crystal & symmetry & theory & result & measured \\
\hline
magnesium orthotellurate & R3 & r²SCAN & ρ 4.65 g/cm³; ΔE vs. competing phases 10 meV atom⁻¹; cohesive energy per atom 4.77 eV per atom & Mg3TeO6 (rhombohedral Mg3TeO6 type, R-3): density = 4.47 g/cm³ (X-ray density) \\
Ba3La3Rh11 & P3m1 & PBE & ρ 9.05 g/cm³; ΔE vs. competing phases 31 meV atom⁻¹; cohesive energy per atom 5.17 eV per atom; total DOS at the Fermi energy 0.86 per eV per atom & - \\